Simulation summary

Crystal  Symmetry  System  Functional  Remark  Result
α-cristobalite SiO₂(101) surface with 4.9 single silanol groups per nm²  -  band of the Si-O stretch of OH bonded to Si (mixed with the motion of the slab's own bonds; bend of OH bonded to Si; 5 modes per cell) at the reacting site before the step O-Hf(C5H5)(OH)2* + H2O → O-Hf(OH)3* + CpH (earlier: HfCp(NMe2)3 binds at O-H and loses NMe2 as HNMe2, then H2O replaces the grafted group's NMe2 with OH, releasing HNMe2 (twice)), cell covering 1.6 square nanometres  rev-vdW-DF2  -  mean bond distance of the stretching bonds 1.639 Å
a shorted capacitor of tetragonal (P4mm) PbZr0.5Ti0.5O3 (001) between TiC(001) electrodes  -  16 cation planes thick, ending in (Zr,Ti)O2 below and PbO above, ordered alloy, rock-salt TiC strained to fit the film, abrupt single-domain model, at the bottom electrode  LDA on r2SCAN+rVV10 geometries  the same calculation in r2SCAN+rVV10 missed its lab check; the electrode is strained by up to 7.7%; carriers spilled into the film in r2SCAN+rVV10, so barriers and fields reflect a pinned band edge, not the interface; includes any change in the interface's bonding  ΔΦ_B for electrons (P away from electrode − P toward electrode) 0.89 eV
surface step Si(CH₃)(CHCH₂)* → SiCH₃* + CH₂CH* on aluminum/copper-terminated η2-CuAl(001), cell axes b < c < a  -  -  rev-vdW-DF2  -  breaking C-Si bond distance at the TS 2.36 Å; ν‡ (magnitude of the imaginary frequency, fixed slab) 98 cm⁻¹; q_ads(TS), net Bader charge -1.22 e; zero-point energy correction to the forward activation energy -0.03 eV
Pt (platinum)  #225  substitutional P on the Pt site at the (111) intrinsic stacking fault  DFT-r2SCAN  this method missed its lab check; a lower structure may be missing  Δγ per 1% of sites (dilute random solution estimate) -19.5 mJ/m²
bare GeO₂(110) in the rutile structure  -  ordered monolayer of the phosphonic acid C4H11O3P (R-PO(OH)2 → RPO3H* + H*, R = butyl, H* on a surface anion), coverage 4.2 molecules nm⁻², 3 per surface cell  optB88-vdW on rev-vdW-DF2 geometries  this kind of calculation missed its lab check; sensitive to the slab's thickness; such changes were mostly too negative; not every molecule is bonded to the surface; protons moved, so the layer isn't quite the equation's product  work function change upon coating (vacuum level shift, no band bending) -2.65 eV
F-covered Ru(10-10) at a coverage of 13.1 F atoms/nm², starting from the clean surface  -  simulation cell with a 0.92 nm² cross-section parallel to the surface  r2SCAN+rVV10  from a provisional projection; r2SCAN+rVV10's magnetism here may be an artefact  mean ICOHP per F-Ru bond, added F with 2 Ru neighbors -2.23 eV; ⟨ICOBI⟩(F–Ru), added F, CN_Ru = 2 0.26
O dangling bond (back-bonded to two Hf atoms) with added H near the amorphous HfO₂/monolayer MoS₂ interface  -  z = 1.2 Å into amorphous HfO₂, with z = 0 at interface 1  HSE06+D3(BJ)  one site in one model; shallow levels aren't counted; a lower structure may be missing  most stable charge state from VBM to CBM of ML MoS₂ 0.00 e
reaction PtCl2(CO)2* → PtCl2(CO)* + CO* on Si-terminated PtSi(011) (axes b < a < c) precovered with 15.8 Si per nm²  -  1.58 nm² of surface per periodic cell  harmonic transition-state theory on optB88-vdW//rev-vdW-DF2  the same calculation in rev-vdW-DF2 missed its lab check on clean surfaces' barriers; the surface itself rearranges; an adsorbed state may be short-lived; the search may have missed a lower arrangement of the layer; only an estimate, as no saddle converged; may be too fast, as any rise to the separated fragments isn't counted  log10 of the forward rate coefficient in s⁻¹ at 200 °C 9.4; log10 of the forward rate coefficient in s⁻¹ at 300 °C 10.3; log10 of the forward rate coefficient in s⁻¹ at 400 °C 11.0
Ti2CN  I41/amd  interstitial O, O takes a site of N and pushes that atom out, under 1 bar each of H2O and H2, if no compound forms  PBEsol on rescaled r2SCAN geometries  not checked against measurements; the lowest interstitial has a host atom off its site, which may take a high barrier to reach; in the undisturbed crystal it would dissolve less, bind to vacancies much more strongly and perhaps move faster  log10 of the oxygen solubility (atoms per host atom) at 100 °C -39.8; log10 of the oxygen solubility (atoms per host atom) at 400 °C -22.8; log10 of the oxygen solubility (atoms per host atom) at 800 °C -14.8
amorphous In-Ga-Zn oxide (In:Ga:Zn = 10:1:1)  -  In atom (bonded to 6 O; to 7 O without the defect; 2.39 Å from the defect) at an O vacancy (charge +2; the missing O was bonded to 2 In and 1 Ga; nearest metals Ga at 2.1 Å, In at 2.4 Å, In at 2.4 Å, Zn at 2.9 Å and In at 3.5 Å)  LAK on r2SCAN geometries  such values missed their lab check, which had only other elements; a learned potential made the glass; the sign means little, as η is near 1  ¹¹⁵In quadrupolar coupling constant C_Q -206 MHz
ordered Mg₀.₁₂₅Zn₀.₈₇₅Se  #216  P(Zn) center, ordered alloy, 24g site, CN = 4 (Se), mean bond 2.46 Å  DD-RSH-CAM  -  distance between P and its nearest neighbor Se in the 0 charge state 2.41 Å; Δr(P) from the lattice site, q = 0 0.78 Å; distance between P and its nearest neighbor Se in the -1 charge state 2.42 Å; Δr(P) from the lattice site, q = -1 0.86 Å
Ge/Fe(100) (single adatom)  -  -  transition-state theory on RPBE  the same calculation in r2SCAN+rVV10 missed its lab check on barriers  k_hop per path along the easiest direction (T = 25 °C) 0.0016 s⁻¹; k_hop per path along the easiest direction (T = 100 °C) 2.0 s⁻¹; k_hop per path along the easiest direction (T = 250 °C) 6300 s⁻¹; k_hop per path along the easiest direction (T = 400 °C) 550000 s⁻¹
hydroxyl-covered hexagonal La₂O₃(0001) bearing 10.0 OH groups per square nanometer  -  surface O atom (bonded to H and 3 La; donating an H bond to F; 0.2 Å below the adsorbate-free surface's top heavy atom) beside reacted ClF3 (split into ClF2 (on La) and F (on La)), areal coverage of 0.83 per square nanometer  r2SCAN+rVV10  one of several forms of this termination; the surface is metastable, as it has a lower form; other products may be lower  O–H bond length 0.97 Å; minimum bond distance r_min(O–La) 2.43 Å; longest O–La bond length 3.01 Å; H···F distance of the donated hydrogen bond 1.97 Å
HfO₂ (hafnium oxide)  -  knocked-on oxygen atom, monoclinic baddeleyite, a < b < c, β = 99°, bonded to 4 Hf, 192-atom supercell at 0 K, recoil about 3° off a bond axis, pointing away from that neighbour, 43° from pointing at a bonded neighbour, 129° from the c axis, impact parameter 0.9 Å to the O atom 3.7 Å ahead, single trajectory at 35.7 eV recoil energy  r2SCAN molecular dynamics  -  PKA displacement at t = 2.71 fs 0.56 Å; PKA displacement at t = 3.81 fs 0.77 Å; PKA displacement at t = 5.49 fs 1.09 Å; PKA displacement at t = 8.5 fs 1.61 Å; PKA displacement at t = 12.46 fs 2.25 Å; PKA displacement at t = 18.64 fs 3.23 Å
clean Pd(111) surface  -  C atom (in C6H18N3Ti; bonded to 3 H and N; one of 6 alike) of the adsorbed product of the step Ti(NMe2)4 → Ti(NMe2)3* + NMe2*, areal coverage of 0.95 per square nanometer  r2SCAN on r2SCAN+rVV10 geometries  the product may have lower forms  C Bader charge (ground state) 0.30 e; Bader charge of C with the core hole (hole charge included) -0.80 e; Bader electrons gained by the adsorbate upon core-hole creation (overestimates the charge transfer) 0.64; initial-state C 1s CLS range over like atoms (max − min) 0.53 eV
the aqueous equilibrium [Ba(H2O)9]²⁺ + C2H4O7P2⁴⁻ ⇌ [Ba(C2H4O7P2)(H2O)4]²⁻ + 5 H2O  -  ligand, in any protonation state: 1-hydroxyethane-1,1-diphosphonate  ωB97M-V/SMD//B3LYP-D4 with 12 explicit outer waters  this method missed its lab check; the method's mean absolute error on like measurements is 2.5 log units  log10 of the complex formation constant at 25 °C 4.6; standard Gibbs free energy change for the reaction at 25 °C -26.0 kJ mol⁻¹
gaseous Hf(NH2)2(NMe2)  -  name: diamido(dimethylamido)hafnium  G0W0@ωB97X-D3(BJ)//ωB97X-D3(BJ)  not checked against measurements  binding energy of the occupied level numbered 1 from the HOMO, degenerate sets counted once 5.7 eV; binding energy of the occupied level numbered 2 from the HOMO, degenerate sets counted once 8.4 eV; binding energy of the occupied level numbered 3 from the HOMO, degenerate sets counted once 9.5 eV; binding energy of the occupied level numbered 4 from the HOMO, degenerate sets counted once 9.6 eV; binding energy of the occupied level numbered 5 from the HOMO, degenerate sets counted once 11.2 eV; binding energy of the occupied level numbered 6 from the HOMO, degenerate sets counted once 12.3 eV
amorphous indium zinc oxide with an atomic In:Zn ratio of 1:1  -  Zn atom (bonded to 5 O; to 4 O without the defect; 3.86 Å from the defect) at an O vacancy (charge +2; the missing O was bonded to 4 In; nearest metals In at 2.3 Å, In at 2.5 Å, In at 2.7 Å, In at 2.8 Å and Zn at 3.1 Å)  DFT-r2SCAN  not checked against measurements; a learned potential made the glass; includes a lasting rearrangement of the glass; without the cell's charged background, about 0.2 eV higher per unit of positive charge; with the core hole its sign may differ  initial-state contribution to the Zn 1s binding energy shift from the average over Zn atoms in the defect-free film -0.05 eV; Zn 1s binding energy shift without final-state effects, relative to the same atom in the absence of the defect 0.12 eV
amorphous In-Ga-Zn-O (In:Ga:Zn = 1:3:6)  -  O atom (bonded to 1 Ga and 3 Zn; 3.65 Å from the defect) at interstitial H (charge +1; as a hydroxyl; nearest metals Ga at 2.4 Å, Ga at 2.5 Å, Zn at 2.8 Å, In at 3.4 Å and Zn at 3.5 Å)  DFT-r2SCAN  not checked against measurements; a learned potential made the glass; without the cell's charged background, about 0.2 eV higher per unit of positive charge; with the core hole its sign may differ  initial-state contribution to the O 1s binding energy shift from the average over O atoms in the defect-free film 0.34 eV; O 1s binding energy shift without final-state effects, relative to the same atom in the absence of the defect 0.03 eV
W-doped 2H-MoSe₂ (P63/mmc) with 4.17% of Mo sites substituted (6.7×10²⁰ cm⁻³)  -  bulk layered host at its undoped r2SCAN+rVV10 lattice constants, regularly spaced neutral dopants, without spin-orbit effects  TASK on r2SCAN+rVV10 geometries  not checked against measurements  dopant-induced VB edge shift (host-core reference) 0.001 eV; remaining spectral weight at the top of the valence band 100 %; W share of the VB edge 2.3 %; E_C(doped) − E_C(undoped) with the host cores aligned 0.004 eV; fraction of spectral weight preserved at the conduction band edge 96 %; W-projected weight of the conduction-band edge 0.9 %
ordered AlSb₀.₁₂₅As₀.₈₇₅  #216  Feᵢ center, ordered alloy  DFT-r2SCAN  -  distance between Fe and its nearest neighbor As in the +2 charge state 2.47 Å; distance between Fe and its nearest neighbor Al in the +1 charge state 2.58 Å; distance between Fe and its nearest neighbor Al in the 0 charge state 2.51 Å
c-silicon  -  Au(Si)–Te(Si), charge 0, spin 1/2, about Cs symmetry, nucleus: Si with 4 Si at 2.34 to 2.36 Å, 5.77 Å from the atom with the most spin, mean of 2 alike  r2SCAN on HSE06 geometries  -  integrated spin magnetization in the atom's Voronoi volume 0.016 electrons
amorphous In-Ga-Zn oxide (In:Ga:Zn = 2:1:1)  -  In atom (bonded to 5 O; 3.11 Å from the defect) at an O vacancy with one H 2.6 Å away (charge -1; as H on metal; the missing O was bonded to 3 In; the metals nearest to the vacant site are In at 1.7 Å, In at 1.8 Å, In at 2.3 Å, In at 3.1 Å and Ga at 3.4 Å)  LAK on r2SCAN geometries  such values missed their lab check, which had only other elements; a learned potential made the glass; it may ionize in a larger cell; metals trap two of the electrons, and in HSE06 such forms are almost never as stable as charge +1; the sign means little, as η is near 1  ¹¹⁵In quadrupolar coupling constant C_Q -185 MHz
cubic Sc2O3  Ia-3  F on O's site next to interstitial H, charge 0, C1 symmetry, local vibrational mode: the 3rd highest of 3  PBEsol at r2SCAN's lattice  -  ω_harm (80-site cell, 1 k-point) 908 cm⁻¹
an O vacancy near the interface of SiO2 on Si0.75Ge0.25(110) strained to Si  -  2.4 Å into the amorphous SiO2 from interface 1, at a site bonded to 2 Si  DFT-HSE06  one site in one model; one charge is only metastable; not converged with the cell's size; this method missed its lab check; includes rebonding  configuration coordinate displacement ΔQ for the +2/0 transition 17.6 amu^½ Å
HF-induced splitting of SiH(GeH₃)₂-OH (SiGe model cluster) at its Si–O bond with H₃O⁺ as co-reactant under aqueous conditions  -  extra explicit H2O: 3, etchant: 1 mol/L, preassociated, mechanism: associative  B3LYP-D4/C-PCM  this method missed its lab check  G(top) − G(bottom) at 25 °C for the two points that set the ωB97M-V barrier 49.3 kJ mol⁻¹
polar orthorhombic (Pca21) HfO2 with Cr on 12.5% of the cation sites and compensating vacancies on 3.12% of the O sites  -  stress-free, one quasi-random Hf28Cr4O62 cell, uniform polarization reversal with the polar and spacer layers swapping roles  DFT-PBEsol  not checked against measurements; another path to the same state is lower  activation barrier for ferroelectric switching 107.2 meV per formula unit
amorphous gallium zinc oxide with an atomic Ga:Zn ratio of 1:1  -  O atom (bonded to 2 Ga and 1 Zn; 2.68 Å from the defect) at an O vacancy (charge 0; the missing O was bonded to 2 Ga and 1 Zn; nearest metals Ga at 1.5 Å, Ga at 1.7 Å, Ga at 3.5 Å, Ga at 3.6 Å and Zn at 3.6 Å)  HSE06 on r2SCAN geometries  such values missed their lab check; a learned potential made the glass; includes a lasting rearrangement of the glass  C_Q(¹⁷O) 5.23 MHz
a Ga dangling bond (backed by two As and one O) near the interface of Al2O3 on cation-terminated In0.5Ga0.5As(001)  -  0.5 Å into the In0.5Ga0.5As from interface 2, the lower cation-terminated (001) face of In0.5Ga0.5As against Al2O3, total charge 0, reaction: among the atoms of Ga-H + H′2, a step that breaks In-H and H-H and forms Ga-H, In-O and H-H  DFT-r2SCAN  one path at one site in one model; a more direct path may be much lower; not checked against measurements  activation energy for the reverse reaction, E_a,r 0.72 eV
bare Ir(111) surface  -  ordered monolayer of the thiol C11H24S (R-SH → RS* + ½ H2, R = undecyl), coverage 4.49 molecules nm⁻², 2 per surface cell  BEEF-vdW on rev-vdW-DF2 geometries  not checked against measurements; a thicker slab probably binds a little more strongly  ΔE_rxn per molecule (vs uncoated surface + gas, negative if favourable) -2.00 eV
acid hydrolysis of the Ge-O bond in Ge(OH)₃-OH by aqueous H₃O⁺  -  microsolvated by 3 extra waters, 1 mol/L etchant, associative route, not the most favorable path found  r2SCAN-D4/SMD//B3LYP-D4  this method missed its lab check; probably too high, as the hydronium must stay beside the bond  Gibbs free energy of activation ΔG‡ at 25 °C for the greatest climb from the reactants or any previously reached minimum 42.4 kJ mol⁻¹
cubic Y2O3  Ia-3  Ni on Y's site, on the Y site with 6 O neighbours at a mean 2.28 Å, net spin 2 μB at charge -1 and 1 μB at charge -2, in a metastable form at charge -1  DD-r2SCAN  one vibration describes it poorly; a real capture probably passes through an excited state; such barriers missed their lab check, and real ones can be far lower  classical electron-capture energy barrier from the crossing of the configuration-coordinate curves, initial charge -1 0.10 eV